Simulation summary

Compound; Case; Method; Remark; Onset temperature of the ALD window in a scan from 50 to 400 °C [°C]
thermal ALD of Ni on Ni(111) from Ni(tmeda)Cl2, then O2, then NH3; doses: 10 Pa for 2 s then 100 Pa for 10 s then 100 Pa for 10 s, with 5 s purges, tmeda: tetramethylethylenediamine; a mean-field microkinetic model on rev-vdW-DF2 (worse than guessing on published processes); "this model missed its lab check; may miss an oxide, with no Hubbard U; the model has no sink for the precursor's carbon, so any that stays limits growth; saturation is unsure, as dense layers rebuild the surface; the film may be impure; by-products leave only because the model's crowding weakens their binding"; 300